First-principles data

Compound	Space group	System	Theory	Remark	Lowest optical phonon frequency at Γ (imaginary shown as negative) [1/cm]
orthorhombic Cd3ZnSe4	Cmmm	-	PET-OMat-S (machine-learned potential)	-	-66.59
InBN2	R3m	-	PET-OMat-S (machine-learned potential)	-	159.5
rhombohedral Ga2SbF	R-3m	-	DFT-PBE	-	-88.84
wurtzite GaAs	-	-	WC	-	52.51
1T-TaSe2	P-3m1	-	rev-vdW-DF2	-	147.1
hexagonal Na3Sb	P63/mmc	+0.8% biaxial strain in the (0001) plane	DFT-PBEsol	-	43.54
rhombohedral V2MnCoP2	R3m	-	DFT-PBE	-	172.4
NiAg	R-3m	-	MACE-MPA-0 (machine-learned potential)	-	95.80
rhombohedral PdAu	R-3m	+2.4% biaxial strain parallel to (0001)	PET-MAD-S 1.6 (machine-learned potential)	-	103.6
PbCdSe2	R-3m	-	SevenNet-0 (machine-learned potential)	-	48.88
Bi2Se3	-	two-dimensional crystal	DFT-PBE	-	37.49
cubic Cr4C3N	Pm-3m	-	SevenNet-0 (machine-learned potential)	not the ground state	-111.1
rutile GeO2	P42/mnm	under biaxial strain of +2.4% in the (001) plane, other dimensions fixed	MACE-MPA-0 (machine-learned potential)	-	166.9
orthorhombic Fe2CoCu	Pmmm	-	PET-OMat-S (machine-learned potential)	-	121.3
rhombohedral Sb	R-3m	under biaxial strain of +2% in the (0001) plane, other dimensions fixed	PBE+D3	-	93.48
rhombohedral CrFeRh4Ge2	R-3m	-	PET-OMat-S (machine-learned potential)	-	53.63
orthorhombic In2GaP3	Imm2	+0.8% uniaxial strain parallel to [010]	DFT-PBEsol	-	66.11
Pb4Sn2Nb2O13	Imm2	-	MACE-MPA-0 (machine-learned potential)	-	-65.70
HfC	P63mc	-	PET-OMat-S (machine-learned potential)	-	81.94
tetragonal Na2HgO2	I4/mmm	-	DFT-PBE	-	106.0
trigonal InGa2BSb4	P3m1	-	MACE-MPA-0 (machine-learned potential)	-	34.26
Sc2InAl2N5	R-3m	-	DFT-r2SCAN	-	114.3
Mg2AsI	R3m	+1.5% biaxial strain in the (0001) plane	DFT-PBEsol	-	41.89
Hf2TiCN2	P3m1	-	SevenNet-l3i5 (machine-learned potential)	-	91.70